First-principles data

Task: estimate the r2SCAN with HSE06 band edges result for a $\mathrm{C_{Nb}}$ center in zeta-niobia (at the chemical-potential limit giving the lowest formation energy, Δμ(C) = -1.89 eV, Δμ(Nb) = -7.36 eV (elemental references)) (remark: not checked against measurements).
Answer: ΔE$_{f}$(q = +3) with the Fermi energy at the VBM -2.12 eV, ΔE$_{f}$(q = +2) with the Fermi energy at the VBM -0.15 eV, ΔE$_{f}$(q = +1) with the Fermi energy at the VBM 1.73 eV, ΔE$_{f}$(q = -1) with the Fermi energy at the VBM 4.40 eV and formation energy with the Fermi level at midgap 2.37 eV